First-principles data

Compound & Case & Method & Remark & Result \\
\hline
SiH$_4$ on β-Si$_3$N$_4$(0001) with 6.0 F and 6.0 NH per nm² & adsorbed as the whole molecule, 0.67 per square nanometre & r2SCAN+rVV10 & - & net Bader charge of the adsorbate 0.03 e; change in vacuum level on adsorption -0.08 eV \\
CH3CH2CH2CH2 adsorbed on Al/Ir-terminated IrAl(110) & - & rev-vdW-DF2 & - & net Bader charge of the adsorbate -0.15 e; ΔΦ upon adsorption (1 adsorbate per 1.02 nm²) -0.56 eV; wavenumber of the stiffest harmonic adsorbate mode 3007 cm^-1 \\
Ru(0001) with adsorbed CH$_3$C(CH)(CH$_3$)NH$_2$ & - & rev-vdW-DF2 & - & net Bader charge of the adsorbate -0.31 e; ΔΦ upon adsorption (1 adsorbate per 1.02 nm²) -1.14 eV; wavenumber of the stiffest harmonic adsorbate mode 3403 cm^-1 \\
AlMe3 adsorbed on α-cristobalite SiO2(101) with 4.9 Si-H per nm² & coverage 0.61 per nm², intact & r2SCAN+rVV10 & - & net Bader charge of the adsorbate 0.02 e; change in vacuum level on adsorption 0.36 eV \\
SF$_6$(ads) on surface-fluorinated monoclinic-phase ZrO$_2$(-111) with 18.0 F per 100 Å² & adsorbed as the whole molecule, 0.75 per square nanometre & r2SCAN+rVV10 & the surface is metastable, as it has a lower form & net Bader charge of the adsorbate 0.00 e; change in vacuum level on adsorption -0.24 eV \\
MoF5 adsorbed on Si-terminated tetragonal MoSi2(112) precovered with 9.7 F per nm² & 1.24 nm² cell & rev-vdW-DF2 & the surface itself rearranges; the layer rearranges into a higher form than its reference, and a lower one may exist; an adsorbed state may be short-lived; it may split as it lands; may include a further rebuilding of the surface & net Bader charge of the adsorbate -2.07 e; adsorption-induced work function shift Δφ 0.03 eV; wavenumber of the stiffest harmonic adsorbate mode 619 cm^-1 \\
F atom adsorbed on Mo(110) at a Si precoverage of 14.3 nm⁻² & slab cell with a surface area of 1.12 nm² & rev-vdW-DF2 & - & net Bader charge of the adsorbate -0.88 e; adsorption-induced work function shift Δφ 0.03 eV; wavenumber of the stiffest harmonic adsorbate mode 607 cm^-1 \\
AlCl3 on fluorinated bixbyite In2O3(111) (10.1 F/nm²) & undissociated, 0.56 molecules/nm² & r2SCAN+rVV10 & one of several forms of this termination; a bond of the surface opens & net Bader charge of the adsorbate 0.19 e; change in vacuum level on adsorption 0.13 eV \\
Ta(CO)* on Al-terminated Al$_3$Ta(110) & - & rev-vdW-DF2 & - & net Bader charge of the adsorbate -1.48 e; ΔΦ upon adsorption (1 adsorbate per 1.4 nm²) 0.28 eV; wavenumber of the stiffest harmonic adsorbate mode 1359 cm^-1 \\
HF on unpassivated GaSb(110) & adsorbed as the whole molecule, 0.63 per square nanometre & r2SCAN+rVV10 & - & net Bader charge of the adsorbate -0.08 e; change in vacuum level on adsorption 0.03 eV \\
Co(0001) with adsorbed CHOH & - & rev-vdW-DF2 & some starts fell apart, so it may be short-lived & net Bader charge of the adsorbate -0.35 e; ΔΦ upon adsorption (1 adsorbate per 0.85 nm²) -0.22 eV; wavenumber of the stiffest harmonic adsorbate mode 3540 cm^-1 \\
atomic S adsorbed on fluorinated α-Al2O3(0001), with 15.3 bridging F per nm² & coverage of 0.73 nm⁻² & r2SCAN+rVV10 & - & net Bader charge of the adsorbate 0.01 e; change in vacuum level on adsorption 0.02 eV; adsorbate spin magnetic moment from Hirshfeld partitioning (absolute value) 1.95 Bohr magnetons \\
SiH$_2$F on the Si-terminated C49-TiSi$_2$(021) surface (a < c < b) & - & rev-vdW-DF2 & - & net Bader charge of the adsorbate -0.24 e; ΔΦ upon adsorption (1 adsorbate per 1.36 nm²) -0.04 eV; wavenumber of the stiffest harmonic adsorbate mode 2175 cm^-1 \\
AlMe2Cl on the (110) face of bare In$_{0.5}$Ga$_{0.5}$As & adsorbed as the whole molecule, 0.69 per square nanometre & r2SCAN+rVV10 & the alloy is an ordered stand-in & net Bader charge of the adsorbate 0.02 e; change in vacuum level on adsorption 0.08 eV \\
cyclo[C(CH$_3$)(SiI$_2$)CHCHCHCH] on Si-terminated PtSi(011) (axes b < a < c) & - & rev-vdW-DF2 & - & net Bader charge of the adsorbate -0.80 e; ΔΦ upon adsorption (1 adsorbate per 1.58 nm²) -0.50 eV; wavenumber of the stiffest harmonic adsorbate mode 3100 cm^-1 \\
SiCl adsorbed on Ir(111) & - & rev-vdW-DF2 & - & net Bader charge of the adsorbate 1.07 e; ΔΦ upon adsorption (1 adsorbate per 1.03 nm²) -0.13 eV; wavenumber of the stiffest harmonic adsorbate mode 624 cm^-1 \\
Co(tmeda)Cl2 adsorbed on Co/Si-terminated CoSi(100) precovered with 16.6 Si per nm² & 1.56 nm² cell, tmeda: tetramethylethylenediamine & rev-vdW-DF2 & the surface itself rearranges; the layer rearranges into a lower form than its reference; an adsorbed state may be short-lived & net Bader charge of the adsorbate -0.59 e; adsorption-induced work function shift Δφ -0.94 eV; wavenumber of the stiffest harmonic adsorbate mode 3072 cm^-1 \\
Co(CO)$_3$(NO) on unpassivated TiN(100) & adsorbed as the whole molecule, 0.86 per square nanometre & r2SCAN+rVV10 & partly dissociated, with a bond stretched by over 18% & net Bader charge of the adsorbate -1.90 e; ΔWF on adsorption 1.74 eV \\
atomic N adsorbed on Hf/N-terminated HfN(100) & - & rev-vdW-DF2 & the program warned about an electronic state & net Bader charge of the adsorbate -1.38 e; ΔΦ upon adsorption (1 adsorbate per 1.03 nm²) 0.57 eV; wavenumber of the stiffest harmonic adsorbate mode 615 cm^-1 \\
H$_2$O adsorbed on tetragonal SrTiO$_3$(001) with a hydroxylated SrO termination carrying 3.3 OH shared between two Sr atoms and 3.3 lattice OH per square nanometre & adsorbed as the whole molecule, 0.83 per square nanometre & r2SCAN+rVV10 & the real surface's reconstruction is left out; the surface is metastable, as it has a lower form & net Bader charge of the adsorbate -0.04 e; change in vacuum level on adsorption -0.15 eV \\
BH3 adsorbed on Si(111), with one H on each top Si atom & coverage 0.87 per nm², intact & r2SCAN+rVV10 & - & net Bader charge of the adsorbate -0.02 e; change in vacuum level on adsorption 0.33 eV \\
Cu(111) with adsorbed CH$_2$CHO & - & rev-vdW-DF2 & - & net Bader charge of the adsorbate -0.52 e; ΔΦ upon adsorption (1 adsorbate per 0.9 nm²) -0.42 eV; wavenumber of the stiffest harmonic adsorbate mode 3109 cm^-1 \\
Me-amd adsorbed on Al/Ni-terminated NiAl(110) & Me-amd: N,N'-dimethylacetamidinate & rev-vdW-DF2 & - & net Bader charge of the adsorbate -0.90 e; ΔΦ upon adsorption (1 adsorbate per 0.94 nm²) -1.31 eV; wavenumber of the stiffest harmonic adsorbate mode 3085 cm^-1 \\
CH$_2$F$_2$/cubic TaN(100) adsorption system (bare surface, distorted) & adsorbed as the whole molecule, 0.65 per square nanometre & r2SCAN+rVV10 & the thin slab distorts; the surface is metastable, as it has a lower form & net Bader charge of the adsorbate -0.05 e; ΔWF on adsorption -0.50 eV \\
Hf(cyclo[C(CH2)CHCHCHCH]) adsorbed on Si-terminated HfSi(210) (axes b < c < a) & - & rev-vdW-DF2 & - & net Bader charge of the adsorbate 0.38 e; ΔΦ upon adsorption (1 adsorbate per 1.07 nm²) -0.38 eV; wavenumber of the stiffest harmonic adsorbate mode 3149 cm^-1 \\
CH$_3$O adsorbed on the NiSi (010) facet terminated by nickel and silicon (b axis shortest, c axis longest) & - & rev-vdW-DF2 & - & net Bader charge of the adsorbate -0.82 e; ΔΦ upon adsorption (1 adsorbate per 1.16 nm²) -0.31 eV; wavenumber of the stiffest harmonic adsorbate mode 3022 cm^-1 \\
ZrCp(NMe2)3 adsorbed on hydroxylated monoclinic HfO2(-111), with 2.3 terminal OH, 2.3 bridging OH and 2.3 H2O per nm² & adsorbed as the whole molecule, 0.76 per square nanometre & r2SCAN+rVV10 & - & net Bader charge of the adsorbate 0.07 e; change in vacuum level on adsorption -0.50 eV \\
Co(CH$_3$CH(CH$_3$)NC(CH$_2$)NCH(CH$_3$)CH$_3$)(ads) on CoSi$_2$(111) with outermost Si layer & - & rev-vdW-DF2 & - & net Bader charge of the adsorbate -1.97 e; ΔΦ upon adsorption (1 adsorbate per 1.49 nm²) -1.05 eV; wavenumber of the stiffest harmonic adsorbate mode 3039 cm^-1 \\
atomic Si adsorbed on Si-terminated NiSi2(111) & - & rev-vdW-DF2 & - & net Bader charge of the adsorbate 0.14 e; ΔΦ upon adsorption (1 adsorbate per 1.15 nm²) 0.15 eV; wavenumber of the stiffest harmonic adsorbate mode 260 cm^-1 \\
CH4 adsorbed on Rh(111) precovered with 4.0 CHC per nm² & 1.01 nm² cell & rev-vdW-DF2 & the surface itself rearranges & net Bader charge of the adsorbate -0.01 e; adsorption-induced work function shift Δφ 0.00 eV; wavenumber of the stiffest harmonic adsorbate mode 3050 cm^-1 \\
NH$_3$ on unpassivated GaAs(110) & adsorbed as the whole molecule, 0.74 per square nanometre & r2SCAN+rVV10 & - & net Bader charge of the adsorbate 0.09 e; change in vacuum level on adsorption -0.53 eV \\